Calculated properties

Crystal & Space group & System & Theory & Result \\
\hline
monoclinic palladium zinc silicide Pd2ZnSi2 & C2/m & - & DFT-PBEsol & calculated band gap 0.00 eV \\
GaB2P2Sb & P3m1 & (11-20) surface, 3.6 Å film & DFT (r2SCAN) & surface energy per unit area 0.62 J/m^2 \\
monoclinic C2NY6 & C2/m & - & DFT (r2SCAN) & E_f -0.74 eV atom⁻¹ \\
La6ZnIn & I4/mmm & - & SOGGA & calculated band gap 0.00 eV \\